Simulation summary

* an extra Mo atom in amorphous WSi2, relaxed from the largest voids, mean over sites: DFT (r2SCAN) (remark: this method missed its lab check; a learned potential made the glass; single hops understate the barrier to diffusion) lowest barrier for a single hop 1.25 eV, formation energy of the saddle-point configuration of the lowest-barrier hop, with μ_Mo = E(bulk Mo) 0.92 eV
* pristine Mo(110), surface Mo atom (bonded to 10 Mo, and to C and Hf of the adsorbate; level with the adsorbate-free surface's top heavy atom; one of 2 alike) beside intact adsorbed HfCp2Me2, coverage 0.89 × 10¹⁴ cm⁻²: PBEsol ΔSCF on r²SCAN+rVV10 geometries (remark: its lab check passed, but had no case like this; partly dissociated, with a bond stretched by over 18%; at best metastable, as a reacted form is lower) binding energy Eb of the molybdenum 3d5/2 level with respect to the Fermi energy after calibration to one experimental line 227.60 eV, Mo 3d5/2 binding energy shift relative to the substrate peak -0.30 eV
* interstitial hydrogen near the interface of a pseudomorphic Si0.5Ge0.5 layer on Si(001), 6.8 Å on the Si side of interface 1, coordinated by 2 Si at charge +1 and by 1 Si at charge -1: DFT (r2SCAN) (remark: one site in one model; the same calculation in HSE06 missed its lab check) ε(+1/-1) − E_VBM, Si0.5Ge0.5 0.07 eV
* O vacancy in the near-interface region of amorphous Al2O3 on (001)-oriented bixbyite In2O3, at a depth of 5.2 Å in amorphous Al2O3 from interface 1: hybrid DFT (HSE06) (remark: one site in one model; shallow levels aren't counted; the defect moves or rebonds away from this site; a nearby site is lower; a lower state of another sort isn't counted; a lower structure may be missing) most stable charge state for EF at the bixbyite In2O3 VBM 2 e, energetically favoured charge state with the Fermi level at the CB edge of bixbyite-phase In2O3 1 e
* gaseous PtMe2(cod), name: (1,5-cyclooctadiene)dimethylplatinum: ωB97M-V//ωB97X-D3(BJ) E(cation//cation) − E(cation//neutral) -0.24 eV
* clean strained-Si (001) surface (2×1, −3.0% in-plane strain), reaction AsH3(g) → AsH2* + H* (dissociative adsorption) at the two atoms of one dimer (bare Si and bare Si), surface supercell of 2.22 nm²: r²SCAN+rVV10 (remark: this method missed its lab check on barriers) activation energy with respect to the adsorbed reactant 0.64 eV, ΔETS with reactants at infinite separation as reference -0.38 eV, reverse activation energy 2.08 eV
* [Ga(C2H3O2)2(H2O)4]⁺ cation in water, octahedral, singlet, ligand bound by 2 carboxyl O; ligand, in any protonation state: acetate: B3LYP-D4/C-PCM with 12 explicit outer waters mean length of the Ga–O bonds to the ligand's carboxyl donors 1.974 Å, Ga–water bond distance (avg.) 2.009 Å, number of H-bonds donated to outer-shell waters 6, nHB accepted from outer-shell waters 3
* previously adsorbate-free (-111) face of monoclinic-phase ZrO2 in which 5.3 oxygen atoms per nm² have been exchanged for sulfur, reaction O(surface) + H2S(g) → S(surface) + H2O(g), cell area 1.33 nm²: HSE06//r²SCAN+rVV10 (remark: not checked against measurements) average ΔE of reaction over the coverage range from zero to the present coverage 0.07 eV, interval-averaged reaction energy (coverage from 3.0/nm² to the current coverage) 0.46 eV
* gas-phase reaction Al(N(CH3)2)I2 → AlHI2 + CH3NCH2: PBE0-D3(BJ) (remark: not checked against measurements) molar reaction enthalpy at 298 K 195.2 kJ/mol, ΔrS(298 K, 1 bar) 173 J/(mol K)
* Si0.5Ge0.5(100)-(2×1), with one H on each dimer atom, etch step (*Si)SiF3 + HF(g) → *SiH + SiF4(g) (HF breaking the last Si-Si back bond; once the site has reacted with 2 HF), at the Si that starts bonded to F at 1.58, F at 1.59, F at 1.59 and Si at 2.33 Å, whose 2.33 Å bond breaks, 1.22 nm² cell: transition-state theory on HSE06-D3(BJ)//r²SCAN+rVV10 with a CCSD(T) cluster correction (remark: r2SCAN+rVV10 missed its lab check on barriers; one random arrangement of the alloy) log10 of the forward rate per vacant site (s⁻¹) from the gas at a reactant partial pressure of 1 Torr and 25 °C -22.4, log10 of the forward rate per vacant site (s⁻¹) from the gas at a reactant partial pressure of 1 Torr and 250 °C -11.6, log10 of the forward rate per vacant site (s⁻¹) from the gas at a reactant partial pressure of 1 Torr and 600 °C -5.7, base-10 logarithm of the first-order rate constant in s⁻¹ for reaction of the adsorbed reactant at 25 °C -15.8, base-10 logarithm of the first-order rate constant in s⁻¹ for reaction of the adsorbed reactant at 250 °C -3.8
* amorphous SiO2 film between (111)-oriented platinum electrodes, Pt atom (bonded to 9 Pt at 2.69 to 2.83 Å; in the electrode's outer plane) in a stack: LAK ΔSCF on r²SCAN geometries (remark: atoms' shifts narrowly missed their lab check; one small model of the interface; the stack has a lower, rebuilt form) Pt 4f chemical shift from the mean binding energy in the electrode interior -0.38 eV
* a 5-atom Ru cluster on Cu(100), lowest form found, unreacted with the surface: RPBE (remark: the same calculation in r2SCAN+rVV10 missed its lab check; its magnetic state differs between methods) −E_form per atom of the adsorbed cluster, relative to isolated adatoms (positive = stable) 1.24 eV, detachment energy of one atom to an isolated adatom 1.06 eV, energy per atom relative to the bulk metal 1.55 eV, cluster binding energy per atom with respect to atoms in vacuum (> 0 if bound) 4.42 eV, fragmentation energy, N → 3 + 2 atoms, both fragments adsorbed 2.25 eV